Computed values

r2SCAN+rVV10 gives tricarbonyl(trimethylenemethane)ruthenium adsorbed on clean Cu(110) (slab cell with a surface area of 1.08 nm²) (remark: the adsorbed molecule has a nearly broken bond) a closest approach of the molecule's C to any surface Cu atom of 2.01 angstrom, a closest approach of the molecule's Ru to any surface Cu atom of 2.57 angstrom, a max. Δd/d0 of the molecule's Ru-C bonds on adsorption of 61 % and a Bader net charge of the adsorbate of -0.92 e.
r2SCAN+rVV10 predicts that the reaction C4H9S* → C4H9* + S* at a full inhibitor layer of butanethiol (bound by BuSH → C4H9S* + ½ H2; 6.1 per nm²) on clean W(110) (slab cell with a surface area of 1.48 nm²) (remark: this method missed its lab check on layers' densities and losses) has an activation barrier of 0.47 eV.
transition-state theory on ωB97M-V//r2SCAN+rVV10 gives the reaction O-[C3H9Si]* + Mo(MeCp)(CO)2(NO) → O-Mo(CO)2(NO)* + [C3H9Si]MeCp (Mo(MeCp)(CO)2(NO) = dicarbonyl(methylcyclopentadienyl)(nitrosyl)molybdenum) at a full inhibitor layer of (dimethylamino)trimethylsilane (bound by SiMe3(NMe2) + H* → SiC3H9* + C2H7N; 2.8 per nm²) on amorphous SiO2 film surface with an areal OH density of 4.1/nm² (at a gas pressure of 10 Pa, in a 1.45 nm² simulation cell) (remark: not checked against measurements; from a constrained structure, not a true saddle; one patch of a glass that a learned potential made; the slab has a lower form; with estimated vibrations) a log10[k(250 °C)/s⁻¹] for the adsorbed precursor state reacting of -27.4.
r2SCAN+rVV10 gives the reaction SiH3Cl → SiH3* + Cl* on amorphous HfO2 with 6.7 OH per nm² (1.19 nm² cell) (remark: one patch of a glass that a learned potential made) a q_Bader of the reacting Hf atom at the transition state of 2.68 e, a q_Bader of the reacting O atom at the transition state of -1.48 e, a q_Bader of the reacting Si atom at the transition state of 2.91 e and a q_Bader of the reacting Cl atom at the transition state of -0.75 e.
optB88-vdW//r2SCAN+rVV10 gives the reaction MoO2Cl2 → MoO2Cl* + Cl* at a full inhibitor layer of 1,2-ethanedithiol (bound by ethanedithiol → C2H5S2* + ½ H2; 3.4 per nm²), less one molecule per cell, on TiN(100) (clean surface) (slab cell with a surface area of 1.78 nm²) (remark: not checked against measurements; an unconfirmed saddle; the reference layer relaxed to a lower form) a ΔE‡ relative to the separated reactants of -2.13 eV, an activation energy from the adsorbed state of 0.72 eV and an ETS(inhibited) − ETS(uninhibited), each at its best site of 1.35 eV.
transition-state theory on optB88-vdW//r2SCAN+rVV10 gives the reaction RuO4 → RuO3* + O* at a full inhibitor layer of 1-hexyne (bound by BuCCH → C6H9* + ½ H2; 6.3 per nm²) on clean Ru(0001) (at a gas pressure of 10 Pa, in a 1.57 nm² simulation cell) (remark: not checked against measurements; a higher saddle may lie on the way; from a constrained structure, not a true saddle; its electronic state is in doubt; the adsorbed precursor is ionized, so this holds only at about one per cell; the top may be a constrained point on the way into the layer; the top of the way in, as none of the reaction's own was located; with estimated vibrations) a log10[k(250 °C)/s⁻¹] for the adsorbed precursor state reacting of -15.9.
optB88-vdW//r2SCAN+rVV10 predicts that the reaction [C4H9S]* + MoO2Cl2 → Cl* + [C4H9S]MoO2Cl at a full inhibitor layer of butanethiol (bound by BuSH → C4H9S* + ½ H2; 5.0 per nm²), less one molecule per cell, on Mo(110) + (2×1)-O(3-fold hollow) at θ = 1/2 (slab cell with a surface area of 1.82 nm²) (remark: not checked against measurements; the reference layer relaxed to a lower form) has a reaction energy with the products still adsorbed, referenced to the separated reactants of -0.74 eV.
r2SCAN+rVV10 predicts that the reaction F* + Hf(NEtMe)4 → NEtMe* + HfF(NEtMe)3 (Hf(NEtMe)4 = tetrakis(ethylmethylamido)hafnium) on F-terminated amorphous Al2O3 (7.2 F nm⁻²) (slab cell with a surface area of 2.22 nm²) (remark: one patch of a glass that a learned potential made; the slab has a lower form) has a length of the new N-Al bond in the product of 1.78 angstrom.